Simulation summary

Co substituting for Ni at the Σ3 (111)[1-10] symmetric tilt grain boundary in CsCl-type NiAl, 3.52 solute atoms per nm² / r2SCAN + Landauer transport (remark: this method missed its lab check on pure metals' clean boundaries; what a magnetic solute adds depends strongly on the functional; the functionals differ on the solute's moment; may not be converged) / specific resistance of the spin-up channel: 1.45 fΩ m² / AR_↓: 2.15 fΩ m²
Ni impurity at the fcc Rh Σ9 (114)[1-10] symmetric tilt GB, substituting for Rh, 0.82 solute atoms per nm² / PBEsol + Landauer transport (remark: the same calculation in r2SCAN missed its lab check on pure metals' clean boundaries; what a magnetic solute adds depends strongly on the functional; the functionals differ on the solute's moment; may not be converged; its magnetic state is unsure) / specific resistance of the spin-up channel: 0.837 fΩ m² / AR_↓: 0.837 fΩ m²
Ti substituting for Al at the Σ11 (113)[1-10] symmetric tilt grain boundary in L12 Al3Sc, 1.81 solute atoms per nm² / LDA + Landauer transport (remark: the same calculation in r2SCAN missed its lab check on pure metals' clean boundaries; the functionals differ widely on the added resistance; what a magnetic solute adds depends strongly on the functional; the functionals differ on the solute's moment; may not be converged; its magnetic state is unsure) / specific resistance of the spin-up channel: 3.61 fΩ m² / AR_↓: 3.61 fΩ m²
fcc Rh(111) / ~10 Å melt-quenched Ti2ON / fcc Rh(111) junction, the lowest in energy of 3 small samples, listed from the bottom up, close-packed rows parallel, the two leads aligned / PBEsol + Landauer transport (remark: the same calculation in r2SCAN missed its lab check on sharp joins of pure metals; a learned potential made the glass; its magnetic state is unsure) / specific resistance of the spin-up channel: 9.54 fΩ m² / AR_↓: 9.54 fΩ m²
Co in fcc Cu (at the Σ5 (001) twist GB), substituting for Cu, 1.56 solute atoms per nm² / LDA + Landauer transport (remark: the same calculation in r2SCAN missed its lab check on pure metals' clean boundaries; the functionals differ widely on the added resistance; what a magnetic solute adds depends strongly on the functional; may not be converged) / specific resistance of the spin-up channel: 0.328 fΩ m² / AR_↓: 0.802 fΩ m²